DFT results

Crystal  Space group  Case  Method  Average volume per atom [A^3/atom]
Ba2S3  Cmc21  -  WC  28.5
rhombohedral Co3GaSc2  R-3m, No. 166  at 2.5 GPa  rVV10  14.1
Cs6Au2I3Br  C2  -  DFT (PBEsol)  50.8
tetragonal KLiS  P4/nmm, No. 129  -  DFT-LDA  19.9
cubic AgCl6Cs2Ga  Fm-3m, No. 225  -  PET-OMAD-S (machine-learned potential)  26.1
Gd3CuO6  P-1  -  DFT (PBEsol)  13.1
trigonal AlCaGe2In  P3m1, No. 156  -  WC  23.0
orthorhombic NbTa  Cmmm, No. 65  -  DFT (PBEsol)  17.6
cubic CoRuTa6  Pm-3, No. 200  -  PET-OMat-S (machine-learned potential)  16.8
KIn2Br3  Immm  -  DFT (PBEsol)  34.6
tetragonal AgGdO  P4/nmm, No. 129  -  HSE06 hybrid DFT  19.4
monoclinic Ca2GaNi2  C2/m, No. 12  -  HSE06 hybrid DFT  19.8
monoclinic MgSe3Te2Zn4  Cm, No. 8  -  rev-vdW-DF2  26.6
orthorhombic Al3Fe4Mn2Sn3  Imm2, No. 44  -  MACE-MPA-0 (machine-learned potential)  16.9
hexagonal Ge2Mg3PtZn3  P-62m, No. 189  -  PET-OMAD-S (machine-learned potential)  17.0
trigonal Be2CdTe6Zn3  P3m1, No. 156  -  DFT (PBEsol)  26.9
monoclinic CaPbS4Sr2  P2/m, No. 10  -  DFT-LDA  24.9
tetragonal Au3Pt  P4/mmm, No. 123  -  EAM (force field)  16.5
cubic Mo2Ti  Fd-3m, No. 227  -  DFT-LDA  16.1
cubic NbSi  P2_13, No. 198  -  WC  15.8
tetragonal Co8Sn  I4/mmm, No. 139  -  r²SCAN+rVV10  11.7
CsAuICl  Cm  -  WC  55.6
monoclinic AsBa4Br2Sb  P2/m, No. 10  -  DFT (PBEsol)  38.9
tetragonal BrI2Li2Na  I4/mmm, No. 139  at 4 GPa  r2SCAN meta-GGA  23.6